Simulation summary

Q: What does PBEsol give for tetragonal Na2LiPSe4 (I-4)?
A: The computed bandgap is 1.32 eV.

Q: What does HSE06 give for monoclinic InSb3P2As2 (Cm)?
A: The computed bandgap is 0.00 eV.

Task: estimate the HSE06 result for monoclinic ordered Sc0.5Ga0.5N (Cm) ([010] axis strained uniaxially by +1%).
Answer: computed bandgap 2.94 eV

Task: estimate the N12 result for tetragonal MgRu2Ge2 (I4/mmm).
Answer: computed bandgap 0.00 eV

Q: What does HSE06 give for trigonal Zr2PdPt3Al2 (P3m1)?
A: The computed bandgap is 0.00 eV.

Q: What does HSE06 give for tetragonal Zr2AuGa (P4/mmm)?
A: The computed bandgap is 0.00 eV.

Task: estimate the MGGAC result for rhombohedral zinc silicon nitride (ZnSiN2) (R-3m).
Answer: computed bandgap 3.38 eV

Task: estimate the HSE06 result for triclinic Li2ScTlS2Se2 (P1) ([010] axis strained uniaxially by -2.25%).
Answer: computed bandgap 2.52 eV

Q: What does WC give for MnAu (P4/mmm)?
A: The computed bandgap is 0.00 eV.
When MnAu (phase not stated) is measured, the band gap is 0 eV (metallic, no gap).

Task: estimate the HSE06 result for rhombohedral Sn4SSeTe2 (R3m) (+3.6% biaxial strain parallel to (11-20)) (remark: doubtful: the cells may differ in a second way, such as a distortion that only some of them made, so their differences needn't come from the stated change).
Answer: computed bandgap 0.29 eV

Task: estimate the HSE06 result for Mo4ZnC2P (P-6m2) (on the lattice of Nb4ZnC2P).
Answer: computed bandgap 0.00 eV

Task: estimate the HSE12 result for tetragonal ScPt2Ga (P4/mmm).
Answer: computed bandgap 0.00 eV

Task: estimate the HSE06 result for rhombohedral PbB2HfSe6 (R-3).
Answer: computed bandgap 1.84 eV

Q: What does GW (G0W0 from r2SCAN) give for triclinic Se2I2BrCl (P1)?
A: The computed bandgap is 2.07 eV.

Q: What does LDA give for monoclinic NaTlIn2Cl4 (P2/m)?
A: The computed bandgap is 1.40 eV.

Q: What does r2SCAN-L give for orthorhombic HfNbN (Cmmm)?
A: The computed bandgap is 0.00 eV.